Calculated properties

At the HSE level, Be2Hg4TeSe5 in Cm, No. 8 (-4.5% biaxial strain in the (001) plane) shows a largest Te–ligand distance in the first coordination shell of 2.748 Å and a perpendicular strain ε⊥ along the (001) normal of 3.222 %.

According to GGA-PBEsol, Rh7Sn in Fm-3m, No. 225 has a shear modulus (VRH average) of 136.2 GPa, a Young's modulus (Voigt–Reuss–Hill average) of 348.7 GPa, an elastic stiffness constant C11 of 388.6 GPa, an elastic stiffness constant C12 of 201.7 GPa, an elastic stiffness constant C44 of 175.4 GPa and a Voigt-Reuss-Hill Poisson ratio ν_VRH of 0.280.

At the GGA-PBEsol level, BeZn3Te4 in P-43m (+3% biaxial strain in the (001) plane) shows a volume per atom of 27.1 Å³/atom.

According to GGA-PBEsol, SrSeO4 in I41/a, No. 88 (-2.25% biaxial strain in the (001) plane) has a strain energy of 6.743 meV atom⁻¹ and a mean in-plane stress σ∥ (positive = tensile) of -3.615 GPa.

According to HSE, chalcopyrite CuBSe2 (-1.5% biaxial strain in the (100) plane) has a unit cell dimension c of 9.435 Å, a calculated density of 5.774 g cm⁻³, an average nearest-neighbour interatomic distance of 2.149 Å, a distance from selenium to the closest atom in its first coordination shell of 2.063 Å, a largest Se–ligand distance in the first coordination shell of 2.073 Å and a perpendicular strain ε⊥ along the (100) normal of 1.432 %.

At the LAK level, LaAl4AgS8 in R3m, No. 160 shows a computed lowest direct bandgap of 2.296 eV.

According to r²SCAN, LuInO3 in P21/m, No. 11 (on the lattice of LuYO3) has an average nearest-neighbour interatomic distance of 2.147 Å and an average nearest-neighbor distance at the 5-coordinate In site of 2.160 Å.

When SiO2 (amorphous, silica glass) is measured, the static permittivity is 3.8 (298 K). At the r²SCAN level, SiO2 in P1, No. 1 shows a static dielectric constant κ of 3.3.

At the PET-OMat-S (machine-learned potential) level, GaAlN2 in I-42d, No. 122 (-2.25% biaxial strain in the (001) plane) shows a strain energy of 10.36 meV atom⁻¹ and a mean in-plane stress σ∥ (positive = tensile) of -6.772 GPa.

At the HSE level, ZnHgSn2O6 in R3, No. 146 shows a computed lowest direct bandgap of 2.083 eV.

At the r²SCAN level, KRbCu2ZrTe4 in P2 shows an electron effective mass m* of 0.62 m0.

At the r²SCAN level, VN in P-62m, No. 189 shows a lowest Γ-point phonon frequency excluding acoustic modes (imaginary reported as negative) of 243.1 cm⁻¹.

At the HSEsol level, Gd3AlC in Pm-3m, No. 221 (-2.4% biaxial strain in the (001) plane) shows a lowest Γ-point phonon frequency excluding acoustic modes (imaginary reported as negative) of -149.4 cm⁻¹.

At the GGA-PBEsol level, Y2NiMg in P4/mmm, No. 123 (on the lattice of Y2NiZn) (remark: doubtful) shows a ⟨vF⟩ of 3.808 10⁵ m/s.

At the GGA-PBEsol level, Hg2SiS4 in I-42m, No. 121 shows a volume per atom of 24.0 Å³/atom.

At the r2SCAN-L level, Mg3Sc2Rh in P4/mmm (remark: doubtful) shows a density of electronic states g(E) within roughly 0.2 eV on either side of the Fermi level of 0.514 states/eV per atom.

According to DFT-LDA, MgHg3Te4 in P-43m, No. 215 has a highest zone-center phonon frequency of the computed cell of 255.3 cm⁻¹.

At the HSE level, KBeSb in P-6m2, No. 187 shows a volume per atom of 27.8 Å³/atom.

According to PET-OMat-S (machine-learned potential), Cs3Au2Br in Immm, No. 71 (at 4 GPa) (remark: doubtful: it relaxed to a cell whose proportions differ from the given one's by over 8%) has a volume per atom of 38.6 Å³/atom.

At the HSE level, alpha-Ge3N4 shows a computed energy gap of 3.81 eV.

At the AM05 level, Bi2O2S in P-3m1, No. 164 (+2% biaxial strain in the (0001) plane) shows a lowest Γ-point phonon frequency excluding acoustic modes (imaginary reported as negative) of 66.34 cm⁻¹.

At the HSE level, BaAgP in P63/mmc, No. 194 shows a computed lowest direct bandgap of 1.118 eV.

At the WC level, B1 YN (+1.5% biaxial strain in the (001) plane) (remark: without LO-TO splitting) shows a highest phonon wavenumber at q = 0 (without LO–TO splitting) of 240 cm⁻¹.

According to r²SCAN, Zn3AsBrCl2 in Pm, No. 6 has a static dielectric constant κ of 8.8.